First-principles data

[DFT (PBEsol)] hexagonal Ti₄InO₂S [No. 187]: VRH shear modulus G = 78.72 GPa, polycrystalline Young's modulus (Hill) = 202.2 GPa, second-order elastic constant C11 = 235.5 GPa, second-order elastic constant C12 = 98.36 GPa, second-order elastic constant C13 = 120.5 GPa, second-order elastic constant C33 = 265.7 GPa